Computed values

Ga4PSb3 (space group P3m1), on the lattice of In4PSb3; GGA-PBEsol (remark: without LO-TO splitting); highest Γ-point phonon frequency: 267 cm-1